First-principles data

mTASK predicts that MgAt2 (I-42d) (remark: doubtful) has a reciprocal of the direction-averaged inverse hole effective mass of 1.150 m₀.
DFT (PBEsol) predicts that trigonal Cu₂SnBi (P-3m1) (P-3m1 chemical order, 50% hetero-pairs) has a volume of 20 Å3/atom.
PET-OMat-S (machine-learned potential) predicts that MgZrPdHg (F-43m) has a lowest zone-centre optic mode frequency (negative when imaginary) of 69.73 cm⁻¹.
DFT (PBEsol) predicts that orthorhombic Zr₃Ge₄ (Cmcm) (+2% (100) biaxial strain, out-of-plane dimension fixed) has a D(E) averaged from about 0.4 eV below to about 0.4 eV above E_F of 0.431 states/eV per atom, a strain energy E_s of 12.31 meV per atom and a mean in-plane stress σ_∥ (positive = tensile) of 5.120 GPa.
DFT (r2SCAN) gives tetragonal Zr₅Ru₄In (P4/mmm) (uniaxial strain ∥ [100]: -2.4%) a calculated band gap of 0.0 eV.
DFT (LDA) predicts that trigonal PbBiPO₆ (P312) has an effective mass of electrons of 0.29 m₀.
DFT (PBEsol) gives tetragonal Ba₂CoPtN (P4/mmm) (remark: not the ground state; doubtful) a calculated band gap of 0.0 eV.
CAM-B3LYP predicts that KBaBi (F-43m) (remark: without LO-TO splitting) has a highest optical phonon frequency at Γ of 110 cm⁻¹.
BEEF-vdW gives orthorhombic OsCl₄ (Cmmm) (+1% isotropic strain within the (001) plane) a maximum local spin moment of 1.364 Bohr magnetons, a strain energy E_s of -0.007 meV per atom and a mean in-plane stress σ_∥ (positive = tensile) of 0.249 GPa.
DFT (PBEsol) gives tetragonal Ir₃Au (I4/mmm) a D(E) averaged from about 0.2 eV below to about 0.2 eV above E_F of 1.082 states/eV per atom and an average electron speed at the Fermi level of 3.920 10⁵ m/s.
DFT (r2SCAN) gives cubic H₈N₂ClF (F-43m) (at 2.5 GPa) a calculated band gap of 6.5 eV.
OFR2 gives orthorhombic CaRuN₃ (Cmcm) (keeping the CaFeN₃ lattice) a D(E) averaged from about 0.2 eV below to about 0.2 eV above E_F of 0.453 states/eV per atom.
DFT (PBEsol) predicts that trigonal Sc₃Ni₂Cu (P-3m1) (remark: without LO-TO splitting) has a highest optical phonon frequency at Γ of 261 cm⁻¹.
DFT (r2SCAN) predicts that La3RuSn (Pm-3m) has a volume of 32 Å3/atom.
HSE06+D3 gives rhombohedral C₄Cl₃CoO₄Sn (R3) an a of 10.12 Å, a c of 9.257 Å, a volumetric mass density of 2.401 g cm⁻³ and a nearest-neighbor distance averaged over all atoms of 1.554 Å.
DFT (LDA) predicts that rhombohedral CaTiCl₆ (R-3) (remark: without LO-TO splitting) has a highest optical phonon frequency at Γ of 340 cm⁻¹.